DFT results

Formula, Space group, System, Theory, Average electron effective mass [m₀]
BBaF10P, "P-62m, no. 189", +0.5% biaxial strain in the (0001) plane, DFT-PBE, 0.71
ScSi2NbO8, I-4m2, -, DFT-PBEsol, 1.83